{"formula": "Rb2UGeTe4", "sg": "P2/m", "xc": "r2SCAN+rVV10", "spacing between the uppermost valence band and the next one of like spin [eV]": 0.35}